Fe2Pt3AuNi2 in Pmm2 by DFT-PBEsol => volume 13.4 Å³/atom
LiNb2O5 in Cmmm by DFT-PBE (remark: doubtful: it includes the strain energy of another functional's geometry) => formation energy -2.48 eV/atom
Hg3Cu in Pm-3m by DFT (LDA) => formation energy 0.18 eV/atom
ordered ZrSi0.75Ge0.25 in P2/m by PET-OMAD-S (machine-learned potential) => shear modulus (Hill average) 53.26 GPa, Young's modulus (Hill average) 138.9 GPa
LuGaAl2O6 in R3 by HSE06@PBE => computed band gap 5.63 eV
B13Si2 in R-3m by PET-OMAD-S (machine-learned potential) => volume 9.0 Å³/atom
Al3Ga4N7 in R3m by mBJ => computed band gap 3.43 eV
SrPbTi2O6 in I4mm, -2.25% uniaxial strain along [001] by MACE-MPA-0 (machine-learned potential) => volume 12.6 Å³/atom